Q: What does DFT-PBEsol give for In₅B₂P₅As₂ (space group Imm2)?
A: The heat of formation is 0.07 eV/atom.